Computed values

Crystal, Space group, System, Method, Remark, Result
4H-silicon carbide, -, "Na_{Si}, defects of charge -3 on quasi-cubic Si sites of the 4H lattice, mean over crystal directions, ignoring scattering by free carriers", HSE06 (partly with r²SCAN force constants) + T-matrix and Boltzmann transport, "the same calculation in r2SCAN missed its lab check on dopants that give free carriers; the defect's scattering is probably a little low; from a small supercell, whose images affect the defect strongly", lattice thermal conductivity at 300 K (1e17 defects/cm³) 470 W/(m K); lattice thermal conductivity at 300 K (1e18 defects/cm³) 460 W/(m K); lattice thermal conductivity at 300 K (1e19 defects/cm³) 395 W/(m K); lattice thermal conductivity at 300 K (1e20 defects/cm³) 235 W/(m K); lattice thermal conductivity at 300 K (1e21 defects/cm³) 101 W/(m K)
α-gallium oxide, -, "Li_{i}, charge +1, defect conc. 1E20 cm-3, w/o free-carrier scattering", PBEsol (partly with r²SCAN force constants) + T-matrix and Boltzmann transport, the same calculation in r2SCAN missed its lab check on dopants that give free carriers; the defect's scattering is probably a little low, lattice thermal conductivity at 300 K (perpendicular to c) 14.1 W/(m K); lattice thermal conductivity at 300 K (along c) 14.5 W/(m K)
cubic diamond (carbon), -, "Nb_{C}, defect charge -1, spin moment 2 μ_B, phonon-electron scattering not included", HSE06 (partly with r²SCAN force constants) + T-matrix and Boltzmann transport, "the same calculation in r2SCAN missed its lab check on dopants that give free carriers; leaves out scattering by the defect's spin or reorientation; from a small supercell, whose images affect the defect strongly", lattice thermal conductivity at 300 K (1e17 defects/cm³) 2580 W/(m K); lattice thermal conductivity at 300 K (1e18 defects/cm³) 2400 W/(m K); lattice thermal conductivity at 300 K (1e19 defects/cm³) 1610 W/(m K); lattice thermal conductivity at 300 K (1e20 defects/cm³) 505 W/(m K)
sapphire (alumina), -, "Ni_{i}, charge state +2, 2 unpaired electrons, free-carrier scattering neglected, defect concentration 1 × 10²⁰ cm⁻³", PBEsol (partly with r²SCAN force constants) + T-matrix and Boltzmann transport, the same calculation in r2SCAN missed its lab check on dopants that give free carriers; the defect's scattering is probably a little low; leaves out scattering by the defect's spin or reorientation, lattice thermal conductivity at 300 K (perpendicular to c) 28.1 W/(m K); lattice thermal conductivity at 300 K (along c) 28.6 W/(m K)
zinc-blende boron nitride, -, "C_{i}, net charge +1, 1 unpaired e⁻, 1E20 defects/cc, free-carrier scattering omitted", PBEsol (partly with r²SCAN force constants) + T-matrix and Boltzmann transport, "the same calculation in r2SCAN missed its lab check on dopants that give free carriers; the defect's scattering is probably a little low; leaves out scattering by the defect's spin or reorientation; from a small supercell, whose images affect the defect strongly", "lattice thermal conductivity at 300 K (with only the defect's force-constant change, as if it had no mass) 396 W/(m K)"
wurtzite aluminum nitride, P6_3mc, "Cr_{Al}, charge state +1, 2 unpaired electrons, free-carrier scattering neglected, defect concentration 1 × 10²⁰ cm⁻³", r²SCAN + T-matrix and Boltzmann transport, this method missed its lab check on dopants that give free carriers; the defect's scattering is probably a little low; leaves out scattering by the defect's spin or reorientation, lattice thermal conductivity at 300 K (perpendicular to c) 216 W/(m K); lattice thermal conductivity at 300 K (along c) 199 W/(m K)
rock-salt magnesium oxide, -, "N_{i}, defect charge -1, carrier-phonon scattering not included", HSE06 (partly with r²SCAN force constants) + T-matrix and Boltzmann transport, the same calculation in r2SCAN missed its lab check on dopants that give free carriers; the defect's scattering is probably a little low, lattice thermal conductivity at 300 K (1e17 defects/cm³) 54.8 W/(m K); lattice thermal conductivity at 300 K (1e18 defects/cm³) 54.6 W/(m K); lattice thermal conductivity at 300 K (1e19 defects/cm³) 52.4 W/(m K); lattice thermal conductivity at 300 K (1e20 defects/cm³) 39.9 W/(m K); lattice thermal conductivity at 300 K (1e21 defects/cm³) 18.1 W/(m K)
rhombohedral indium gallium zinc oxide, R3m, "Fe_{Zn}, ordered host, defect charge +1, spin moment 5 μ_B per defect, carrier scattering of phonons omitted, direction-averaged", PBEsol (partly with r²SCAN force constants) + T-matrix and Boltzmann transport, "the same calculation in r2SCAN missed its lab check on dopants that give free carriers; the defect's scattering is probably a little low; leaves out scattering by the defect's spin or reorientation; the real, disordered material conducts heat much less well", lattice thermal conductivity at 300 K (1e17 defects/cm³) 23.2 W/(m K); lattice thermal conductivity at 300 K (1e18 defects/cm³) 23.2 W/(m K); lattice thermal conductivity at 300 K (1e19 defects/cm³) 23.1 W/(m K); lattice thermal conductivity at 300 K (1e20 defects/cm³) 22.3 W/(m K); lattice thermal conductivity at 300 K (1e21 defects/cm³) 18.1 W/(m K)
zinc-blende AlAs, F-43m, "Sb on As's site, neutral", PBEsol (partly with r²SCAN force constants) + T-matrix and Boltzmann transport, the same calculation in r2SCAN missed its lab check, lattice thermal conductivity at 300 K (1e17 defects/cm³) 70.5 W/(m K); lattice thermal conductivity at 300 K (1e18 defects/cm³) 69.8 W/(m K); lattice thermal conductivity at 300 K (1e19 defects/cm³) 64.3 W/(m K); lattice thermal conductivity at 300 K (1e20 defects/cm³) 42.3 W/(m K); lattice thermal conductivity at 300 K (1e21 defects/cm³) 18.2 W/(m K)
c-indium oxide, -, -, HSE06 (partly with r²SCAN force constants) + Boltzmann transport (3- and 4-phonon and isotope scattering), not checked against measurements, lattice thermal conductivity at 300 K (free paths limited by boundaries to 20 nm) 3.81 W/(m K); lattice thermal conductivity at 300 K (free paths limited by boundaries to 100 nm) 6.29 W/(m K); lattice thermal conductivity at 300 K (free paths limited by boundaries to 1000 nm) 10.4 W/(m K)
diamond cubic silicon, Fd-3m, "Zn_{Si}, charge state 0, 2 unpaired spins", PBEsol (partly with r²SCAN force constants) + T-matrix and Boltzmann transport, "the same calculation in r2SCAN missed its lab check; leaves out scattering by the defect's spin or reorientation; rough, as it's largely extrapolated to long waves; rough, as its electronic state depends on the k-points", lattice thermal conductivity at 300 K (1e21 defects/cm³) 23.6 W/(m K)
zinc-blende GeSi, F-43m, "interstitial Li, ordered model, charge +1, no free-carrier scattering, 1e20 defects/cm³", r²SCAN + T-matrix and Boltzmann transport, "this method missed its lab check on dopants that give free carriers; the real, disordered material conducts heat much less well", "lattice thermal conductivity at 300 K (with only the defect's force-constant change, as if it had no mass) 106 W/(m K)"